* Ca2TiO4 in I4/mmm: GGA-PBEsol lowest optical phonon at the zone centre (negative if imaginary) -38.27 cm⁻¹
* Ru₅NbSi₄ in P4/mmm, tetragonal: r²SCAN formation energy -0.61 eV per atom